Nb2CGa MAX phase (P63/mmc) | MACE-MPA-0 (machine-learned potential) (remark: without LO-TO splitting) | highest-frequency Γ mode without LO–TO splitting 509 cm-1
YInGa2N4 (I-4) | r²SCAN | atomic volume 13.9 Å³ per atom
PbZrO3 (Pnma) | GGA-PBEsol | heat of formation -2.56 eV atom⁻¹
YSeH (P-6m2), (0001)-plane biaxial strain: +1.5% | GGA-PBE | static relative permittivity 15.2
BiSbSeTe2 (Cm), +2% biaxial strain in the (001) plane, other dimensions held | PBE+D3(BJ) | mean nearest-neighbour distance 2.944 Å | shortest Se–X distance (X in the first shell) 2.783 Å | longest Se bond length in the first coordination shell 2.918 Å
LaYAl2O6 (P4/mmm) | GGA-PBEsol (remark: doubtful: it includes the strain energy of another functional's geometry) | heat of formation -3.30 eV atom⁻¹
NaBiRu2O6 (P4mm) | GGA-PBEsol (remark: doubtful) | net magnetic moment μ 0.00 μB/atom
In2TeSe, 2D sheet, biaxial in-plane strain ε = +2% | GGA-PBE (remark: without LO-TO splitting) | highest-frequency Γ mode without LO–TO splitting 194 cm-1